Simulation summary

## La2In (space group Pnma), (001) surface, 4.9 Å film
SevenNet-0 (machine-learned potential) results
remark: doubtful
surface energy per unit area: 0.58 J/m²

## MgYPd2 (space group P4/mmm), (110) surface, 4.8 Å film
r2SCAN results
surface energy per unit area: 1.04 J/m²

## KLiS (space group P4/nmm, No. 129), (100) facet, 8.5 Å film
HSE06 results
surface energy per unit area: 0.43 J/m²

## Nb2Ru (space group P-3m1, No. 164), (11-20) facet, 4.5 Å film
r2SCAN results
surface energy per unit area: 2.39 J/m²